DFT results

At the r²SCAN+U level, Ra2CaWO6 (#225) shows a ρ_calc of 8.33 g/cc and an energy relative to the most stable decomposition products of -85 meV/atom.
At the r2SCAN meta-GGA level, TaWMo2 (Fm-3m) shows a ρ_calc of 14.31 g/cc, an energy relative to the most stable decomposition products of 3 meV/atom, a cohesive energy E_c of 6.92 eV atom⁻¹ and a N(E_F) of 0.47 per eV per atom.
At the r²SCAN+rVV10 level, BaMo2O6 (#225) shows a cell volume per atom of 13.3 Å³/atom.
According to r2SCAN meta-GGA, VCu5AgBe3 (#99) has a formation energy from the elements of -0.03 eV atom⁻¹.